Computed values

a free-standing (111) film of 2 cation layers cut from rhombohedral (R3) HfO2, indexed on a 5.1 × 5.1 × 5.1 Å cell, bare, faces named by its polarization as cut / r2SCAN on r2SCAN+rVV10 geometries (remark: not checked against measurements) / energy of the parent bulk crystal relative to the bulk monoclinic (P21/c) phase 203.7 meV per cation